| compound | case | method | remark | result |
|---|---|---|---|---|
| amorphous InGaZnO4 of low density (4.75 g/cm³) | O atom (bonded to 2 Ga and 1 Zn at 1.81 to 2.07 Å), defect-free, quenched sample 4 | LAK on r2SCAN geometries | such values missed their lab check; a learned potential made the glass | quadrupole coupling C_Q of ¹⁷O 3.81 MHz |
| amorphous oxide with a metal composition of In:Ga:Zn = 2:1:3 | O atom (bonded to 1 In, 1 Ga and 2 Zn; 3.90 Å from the defect) at interstitial H (charge -1; as a hydroxyl; nearest metals Zn at 2.4 Å, Zn at 2.5 Å, In at 2.6 Å, In at 2.6 Å and In at 2.7 Å) | LAK on r2SCAN geometries | such values missed their lab check; a learned potential made the glass; metals trap two of the electrons, and in HSE06 such forms are almost never as stable as charge +1; includes a lasting rearrangement of the glass | quadrupole coupling C_Q of ¹⁷O 2.03 MHz |
| amorphous oxide with a metal composition of In:Ga:Zn = 1:1:4 | O atom (bonded to 2 In and 2 Zn at 2.03 to 2.18 Å), defect-free, quenched sample 2 | HSE06 on r2SCAN geometries | such values missed their lab check; a learned potential made the glass | quadrupole coupling C_Q of ¹⁷O -2.28 MHz |
| amorphous oxide with a metal composition of In:Ga:Zn = 2:1:1 | O atom (bonded to 3 In and 1 Ga at 1.89 to 2.45 Å), defect-free, quenched sample 6 | HSE06 on r2SCAN geometries | such values missed their lab check; a learned potential made the glass | quadrupole coupling C_Q of ¹⁷O 2.77 MHz |
| amorphous oxide with a metal composition of In:Ga:Zn = 5:1:3 | O atom (bonded to 2 In and 2 Zn; 3.29 Å from the defect) at an O vacancy holding two H (charge +2; as one H on metal and a hydroxyl; the missing O was bonded to 2 In and 1 Zn; nearest metals In at 2.0 Å, In at 2.1 Å, Zn at 2.3 Å, In at 3.2 Å and Zn at 3.3 Å) | HSE06 on r2SCAN geometries | such values missed their lab check; a learned potential made the glass | quadrupole coupling C_Q of ¹⁷O 2.45 MHz |
| amorphous In-Ga-Zn oxide (In:Ga:Zn = 4:2:3) | O atom (bonded to 1 In, 1 Ga and 1 Zn; 2.68 Å from the defect) at interstitial H (charge -1; as H on metal; nearest metals Zn at 1.6 Å, In at 2.1 Å, In at 2.9 Å, In at 3.0 Å and In at 3.1 Å) | r²SCAN | such values missed their lab check; a learned potential made the glass; usually not the lowest form at this charge | quadrupole coupling C_Q of ¹⁷O 4.57 MHz; field-gradient asymmetry η 0.42 |
| amorphous indium-gallium oxide (3:1 In:Ga) | O atom (bonded to 3 In at 2.05 to 2.22 Å), defect-free, quenched sample 4 | HSE06 on r2SCAN geometries | such values missed their lab check; a learned potential made the glass | quadrupole coupling C_Q of ¹⁷O 6.30 MHz |
| amorphous indium-zinc oxide (1:2 In:Zn) | O atom (bonded to 4 Zn at 1.89 to 2.03 Å), defect-free, quenched sample 2 | r²SCAN | such values missed their lab check; a learned potential made the glass | quadrupole coupling C_Q of ¹⁷O 1.09 MHz; field-gradient asymmetry η 0.48 |
| amorphous oxide with a metal composition of In:Ga:Zn = 1:2:1 | O atom (bonded to 1 In and 2 Ga at 1.85 to 2.13 Å), defect-free, quenched sample 3 | r2SCAN with semicore states | such values missed their lab check; a learned potential made the glass | quadrupole coupling C_Q of ¹⁷O 4.38 MHz |
| amorphous indium-gallium oxide (2:1 In:Ga) | O atom (neighbours Ga at 1.91 Å (which has 4 O), Ga at 1.95 Å (6 O), In at 2.15 Å (4 O); 2.25 Å from the defect) at an O vacancy holding one H (charge +1; as H on metal; the missing O was bonded to 2 In and 1 Ga; nearest metals Ga at 1.9 Å, In at 2.0 Å, In at 2.1 Å, Ga at 3.4 Å and In at 3.6 Å) | r²SCAN | such values missed their lab check; a learned potential made the glass | quadrupole coupling C_Q of ¹⁷O 4.59 MHz; field-gradient asymmetry η 0.27 |
| amorphous form of Ga2O3 | O atom (bonded to 3 Ga; 2.72 Å from the defect) at an O vacancy holding one H (charge -1; as H on metal; the missing O was bonded to 3 Ga; nearest metals Ga at 1.1 Å, Ga at 1.6 Å, Ga at 2.5 Å, Ga at 3.1 Å and Ga at 3.4 Å) | r²SCAN | such values missed their lab check; a learned potential made the glass; metals trap two of the electrons, and in HSE06 such forms are almost never as stable as charge +1 | quadrupole coupling C_Q of ¹⁷O 6.51 MHz; field-gradient asymmetry η 0.33 |
| amorphous In-Ga-Zn oxide (In:Ga:Zn = 3:1:2) | O atom (bonded to 3 In and 1 Zn; 3.42 Å from the defect) at an O vacancy (charge 0; the missing O was bonded to 2 In, 1 Ga and 1 Zn; nearest metals In at 1.5 Å, In at 1.7 Å, Ga at 2.3 Å, Zn at 2.9 Å and Ga at 3.4 Å) | HSE06 on r2SCAN geometries | such values missed their lab check; a learned potential made the glass; includes a lasting rearrangement of the glass; the sign means little, as η is near 1 | quadrupole coupling C_Q of ¹⁷O -2.19 MHz |
| amorphous oxide with a metal composition of In:Ga:Zn = 2:1:2 | O atom (bonded to 1 In, 1 Ga and 2 Zn; 2.76 Å from the defect) at interstitial H (charge -1; as H on metal; nearest metals Zn at 1.6 Å, Zn at 1.7 Å, Ga at 2.8 Å, Zn at 3.3 Å and Ga at 3.3 Å) | HSE06 on r2SCAN geometries | such values missed their lab check; a learned potential made the glass; usually not the lowest form at this charge | quadrupole coupling C_Q of ¹⁷O 3.27 MHz |
| amorphous gallium-zinc oxide (1:2 Ga:Zn) | O atom (bonded to 2 Ga and 2 Zn; 2.81 Å from the defect) at an O vacancy holding one H (charge -1; as H on metal; the missing O was bonded to 2 Ga and 2 Zn; nearest metals Ga at 1.8 Å, Zn at 2.6 Å, Zn at 2.8 Å, Zn at 3.3 Å and Zn at 3.4 Å) | r²SCAN | such values missed their lab check; a learned potential made the glass; metals trap two of the electrons, and in HSE06 such forms are almost never as stable as charge +1; includes a lasting rearrangement of the glass; the sign means little, as η is near 1 | quadrupole coupling C_Q of ¹⁷O -2.56 MHz; field-gradient asymmetry η 0.97 |
| amorphous In-Ga oxide (In:Ga = 1:1) | O atom (bonded to 2 In and 1 Ga; 2.98 Å from the defect) at an O vacancy holding one H (charge +1; as H on metal; the missing O was bonded to 2 In and 2 Ga; nearest metals In at 2.2 Å, Ga at 2.4 Å, Ga at 2.4 Å, In at 2.8 Å and Ga at 3.4 Å) | r²SCAN | such values missed their lab check; a learned potential made the glass | quadrupole coupling C_Q of ¹⁷O -4.64 MHz; field-gradient asymmetry η 0.83 |
| amorphous In-Ga-Zn oxide (In:Ga:Zn = 4:1:1) | O atom (bonded to 1 In, 1 Ga and 1 Zn; 3.29 Å from the defect) at an O vacancy holding one H (charge -1; as H on metal; the missing O was bonded to 2 In, 1 Ga and 1 Zn; nearest metals Zn at 1.8 Å, In at 1.8 Å, Zn at 2.5 Å, In at 2.7 Å and In at 3.5 Å) | LAK on r2SCAN geometries | such values missed their lab check; a learned potential made the glass; it may ionize in a larger cell; metals trap two of the electrons, and in HSE06 such forms are almost never as stable as charge +1 | quadrupole coupling C_Q of ¹⁷O 5.48 MHz |
| amorphous oxide with a metal composition of In:Ga:Zn = 1:4:1 | O atom (bonded to 2 In and 2 Ga; 3.52 Å from the defect) at interstitial H (charge +1; as a hydroxyl; nearest metals Ga at 2.4 Å, Ga at 2.5 Å, Ga at 2.6 Å, Ga at 2.6 Å and In at 2.7 Å) | HSE06 on r2SCAN geometries | such values missed their lab check; a learned potential made the glass | quadrupole coupling C_Q of ¹⁷O 2.27 MHz |
| amorphous oxide with a metal composition of In:Ga:Zn = 1:3:2 | O atom (bonded to 1 In, 1 Ga and 2 Zn; 2.92 Å from the defect) at interstitial H (charge -1; as H on metal; nearest metals Zn at 1.7 Å, In at 1.8 Å, Ga at 2.8 Å, In at 3.2 Å and Zn at 3.2 Å) | LAK on r2SCAN geometries | such values missed their lab check; a learned potential made the glass; the structure isn't a minimum in HSE06; usually not the lowest form at this charge | quadrupole coupling C_Q of ¹⁷O -3.40 MHz |
| amorphous indium-zinc oxide (5:1 In:Zn) | O atom (bonded to 3 In and 1 Zn; 2.63 Å from the defect) at an O vacancy holding two H (charge +2; as one H on metal and a hydroxyl; the missing O was bonded to 4 In and 1 Zn; nearest metals Zn at 2.0 Å, In at 2.3 Å, In at 2.6 Å, In at 2.7 Å and In at 2.8 Å) | HSE06 on r2SCAN geometries | such values missed their lab check; a learned potential made the glass | quadrupole coupling C_Q of ¹⁷O -2.00 MHz |
| amorphous oxide with a metal composition of In:Ga:Zn = 2:2:1 | O atom (bonded to 1 In, 1 Ga and 2 Zn at 1.87 to 2.36 Å), defect-free, quenched sample 7 | HSE06 on r2SCAN geometries | such values missed their lab check; a learned potential made the glass | quadrupole coupling C_Q of ¹⁷O 2.18 MHz |
| amorphous In-Ga-Zn oxide (In:Ga:Zn = 3:2:1) | O atom (bonded to 2 In and 1 Ga at 1.82 to 2.14 Å), defect-free, quenched sample 1 | r²SCAN | such values missed their lab check; a learned potential made the glass | quadrupole coupling C_Q of ¹⁷O 5.09 MHz; field-gradient asymmetry η 0.27 |
| amorphous indium-zinc oxide (1:3 In:Zn) | O atom (neighbours Zn at 1.93 Å (which has 4 O), Zn at 2.08 Å (4 O), In at 2.13 Å (4 O), In at 2.48 Å (6 O); 1.81 Å from the defect) at an O vacancy (charge +2; the missing O was bonded to 4 In; nearest metals In at 2.2 Å, In at 2.5 Å, In at 2.6 Å, In at 2.6 Å and Zn at 2.9 Å) | LAK on r2SCAN geometries | such values missed their lab check; a learned potential made the glass | quadrupole coupling C_Q of ¹⁷O -2.01 MHz; field-gradient asymmetry η 0.39 |
| amorphous In-Ga oxide (In:Ga = 1:2) | O atom (bonded to 3 Ga at 1.85 to 1.96 Å), defect-free, quenched sample 2 | r²SCAN | such values missed their lab check; a learned potential made the glass | quadrupole coupling C_Q of ¹⁷O 4.90 MHz; field-gradient asymmetry η 0.60 |
| amorphous In-Ga-Zn oxide (In:Ga:Zn = 1:1:2) | O atom (bonded to 2 In and 2 Zn; 3.74 Å from the defect) at an O vacancy holding two H (charge 0; as two H on metals; the missing O was bonded to 3 In and 1 Zn; nearest metals In at 2.1 Å, Zn at 2.3 Å, In at 2.5 Å, In at 2.6 Å and Zn at 3.4 Å) | HSE06 on r2SCAN geometries | such values missed their lab check; a learned potential made the glass; includes a lasting rearrangement of the glass | quadrupole coupling C_Q of ¹⁷O -1.86 MHz |